Computed values

LDA gives MoRh₃Al₂ intermetallic in P4/mmm a D(E) averaged from about 0.2 eV below to about 0.2 eV above E_F of 0.381 states/eV per atom.

PBEsol predicts that Cd2Hg2ZnSe5 in Imm2 has a lowest zone-center optical phonon frequency (negative if imaginary) of 19.37 cm⁻¹, an average lattice thermal conductivity at 300 K of 1.263 W/(m·K) and an average κ_L at 300 K (isotopically pure) of 1.272 W/(m·K).

r²SCAN predicts that AgInGeTe₃S in P1 has a longitudinal sound speed in the polycrystalline material of 2.880 km/s, a S-wave velocity of the polycrystalline material of 1.569 km/s and a Θ_D (elastic) of 164.0 K.

r²SCAN predicts that Li₃NbS₃Te in R3m (-2% biaxial strain in the (0001) plane) has a strain-induced change in total energy of 1.248 meV atom⁻¹ and an average in-plane normal stress (+ tensile, − compressive) of -0.341 GPa.

HSE06 predicts that FeSi-type manganese silicide has a calculated band gap of 0.00 eV. In experiments on MnSi (P213), the band gap is 0 eV (a metal, no gap).

HSE06 predicts that Sn₂PbSiO₈ in Imm2 (remark: doubtful: it includes the strain energy of another functional's geometry) has an enthalpy of formation of -1.60 eV/atom.

PET-OMat-S (machine-learned potential) predicts that ScPdPtZn in F-43m has an enthalpy of formation of -0.88 eV/atom.

r²SCAN+D3(BJ) predicts that TaWS3Se in P3m1 (remark: without LO-TO splitting) has a highest optical phonon frequency at Γ of 421 cm⁻¹.

PBEsol predicts that calcium lead fluoride (CaPb₂F₆) in Immm has an incompressibility of 78 GPa.

MACE-MPA-0+D3(BJ) (machine-learned potential) gives Ga₃Al₃Te₂SeS₃ in P31m an enthalpy of formation of -0.62 eV/atom.

MS0 predicts that CaZrCu₂ intermetallic in P4/mmm has an enthalpy of formation of -0.09 eV/atom.

LDA predicts that thallium vanadium selenide (Tl₃VSe₄) in I4̄3m has a calculated band gap of 1.53 eV.

LDA predicts that FeIr₃Rh intermetallic in Cm (remark: not the ground state; doubtful: it includes the strain energy of another functional's geometry) has an alloy formation enthalpy from the I4/m parent compounds FeIr₄ and FeRh₄ of -13.70 meV atom⁻¹.

PET-MAD-S 1.6 (machine-learned potential) gives La₂Zn₂AlGa intermetallic in Cm an enthalpy of formation of -0.57 eV/atom.

HSE06 predicts that Nb₂PtAu intermetallic in Cmmm (remark: doubtful: it includes the strain energy of another functional's geometry) has an enthalpy of formation of -0.42 eV/atom.

r²SCAN predicts that ZrNi₂Zn₃ intermetallic in P6/mmm (remark: doubtful: two programs disagree under PBEsol) has a lowest zone-center optical phonon frequency (negative if imaginary) of 50.00 cm⁻¹.

TASK predicts that potassium lead tin arsenide (K₂PbSnAs₂) in P3m1 has a conduction-band effective mass of 0.15 m_0.

r²SCAN+SOC gives LaHf₃ intermetallic in P6̄m2 a volume of 24.9 Å^3/atom.

MEAM (force field) gives MoPt₃ intermetallic in Pmmn (+1.6% biaxial strain in the (100) plane) a lowest zone-center optical phonon frequency (negative if imaginary) of 64.91 cm⁻¹.

G0W0+BSE gives YSeO₃F in P2₁/m (+1.5% uniaxial strain along [100]) a binding energy of the first direct exciton of 1.573 eV, an energy of the first bright exciton of 5.163 eV and a refractive index at 589 nm including excitonic effects of 1.754.

rev-vdW-DF2 predicts that ordered Al₀.₂₅In₀.₇₅ in P6₃/mmc (remark: doubtful: it includes the strain energy of another functional's geometry) has an enthalpy of formation of 0.13 eV/atom.

CHGNet 0.3.0+D3(BJ) (machine-learned potential) gives cupric selenite in P1̄ (remark: not the ground state) a lowest zone-center optical phonon frequency (negative if imaginary) of 79.29 cm⁻¹.

SevenNet-0 (machine-learned potential) predicts that strontium tin lead oxide (Sr₄SnPbO₈) in C2/m (remark: without LO-TO splitting) has a highest optical phonon frequency at Γ of 650 cm⁻¹.

PET-OMat-S (machine-learned potential) predicts that VCo₂Al intermetallic in Fm3̄m has a volume of 11.9 Å^3/atom.

HSE06+BSE gives SnO in Pmn21 (+2% biaxial strain in the (001) plane, other dimensions held) a refractive index at 589 nm including excitonic effects of 3.035. In experiments on unstrained SnO (P4/nmm), the refractive index is 2.78 (at 589 nm).

SevenNet-l3i5 (machine-learned potential) predicts that MgScZr2 in Pmm2 (remark: without LO-TO splitting) has a highest optical phonon frequency at Γ of 222 cm⁻¹.

GW (G0W0 from r²SCAN) gives zinc blende ZnO (-1.2% uniaxial strain along [001]) a calculated direct band gap of 2.285 eV. Measurements on unstrained ZnO (zinc blende, F-43m) find a band gap of 3.27 eV.

PBEsol gives Zr₂AgIn intermetallic in P4/mmm a volume of 20.2 Å^3/atom.

MACE-MPA-0 (machine-learned potential) predicts that ordered Ta₀.₅Nb₀.₅W in Imm2 has an incompressibility of 281 GPa.

SCAN predicts that Pb₂SnS₂Te in P3̄m1 (+2.4% uniaxial strain along [0001], other dimensions held) has a calculated band gap of 0.31 eV.

SevenNet-0 (machine-learned potential) predicts that RbNa2Bi in Fm-3m has an enthalpy of formation of -0.34 eV/atom.

r²SCAN gives Ba2Cu2MnO2Se2 in I4/mmm (remark: without LO-TO splitting) a highest optical phonon frequency at Γ of 415 cm⁻¹.